{"formula": "Ba3CaRu2O9", "sg": "P-3m1", "xc": "DFT (r2SCAN)", "thermal pressure at 300 K (a) [MPa/K]": 4.0, "thermal pressure at 300 K (b) [MPa/K]": 4.0, "thermal pressure at 300 K (c) [MPa/K]": 3.8}